First-principles data

MACE-MPA-0 (machine-learned potential) run on PdNiRh4La2B2 [I4/mmm], uniaxial [001] strain of -1.5% finished: volume = 15.5 Å3/atom
r²SCAN+D4 run on Ca2SrBaO2Te2 [P3m1], biaxially strained by +2.4% in the (0001) plane finished: εs = 14.3
MACE-MPA-0 (machine-learned potential) run on Mo3Ta4 [R-3m] (remark: without LO-TO splitting) finished: highest Γ-point phonon frequency = 210 1/cm
HSE run on Na2LaO6I [R-3], +2% biaxial strain in the (11-20) plane, other dimensions held finished: calculated minimum direct band gap = 4.312 eV
HSE run on SnCr2CoO6 [R3] (remark: doubtful) finished: hole eff. mass (directional harmonic avg.) = 7.520 mₑ
GGA-PBEsol run on gupeiite (triiron silicide), uniaxial [110] strain of -1.2% (remark: without LO-TO splitting) finished: highest Γ-point phonon frequency = 361 1/cm
HSE run on B20 nickel monosilicide [P2_13], uniaxial [001] strain of +1.2% finished: wavenumber of the lowest-lying optical phonon at the Brillouin zone centre (negative if imaginary) = 86.93 1/cm
HSE12s+SOC run on Ga5PN2Sb2 [R3m] finished: calculated VBM–CBM gap = 0.00 eV